Calculated properties

1. tetragonal LiCuInAlTe4 in I-4, uniaxial strain ∥ [110]: +2%: DFT (r2SCAN) static permittivity 10
2. KLaS2 in R-3m: PET-OMat-S (machine-learned potential) (remark: without LO-TO splitting) top optical phonon 233 cm-1